DFT results

Task: estimate the PBEsol ΔSCF on r2SCAN geometries result for substitutional C on the O site neighboring substitutional C on the O site in monoclinic HfO2 (P2_1/c) (charge +2, on the O site with 3 Hf at 2.04 to 2.14 Å, atom: Hf with 5 O at 2.03 to 2.12 Å and 2 C at 2.34 to 2.35 Å, 2.3 Å from the defect) (remark: such values missed their lab check, which had only other elements; the frozen core may make Hf's shifts 10 to 20% too large).
Answer: binding-energy shift of the Hf 4f photoemission peak from its position in the defect-free material 0.50 eV